Q: What does LAK on r2SCAN geometries give for the metal atom (of those within 4 Å) whose 1s level changes most at an O vacancy (charge +2) in reduced-density amorphous InGaZnO$_{4}$ (ρ = 5.24 g cm⁻³) (remark: such values missed their lab check; a learned potential made the glass; some sites include a lasting rearrangement of the glass)?
A: The ⁷¹Ga nuclear quadrupole coupling constant C_Q (mean absolute value, 8 sites with Ga in that position) is 32.2 MHz, the minimum absolute ⁷¹Ga quadrupolar coupling constant C_Q among 8 sites where that atom is Ga is 6.6 MHz, the largest absolute ⁷¹Ga NQCC (C_Q) across 8 sites where that atom is Ga is 61.9 MHz and the 1σ spread of the ⁷¹Ga NQCC (C_Q, absolute value) across 8 Ga-occupied sites is 19.7 MHz.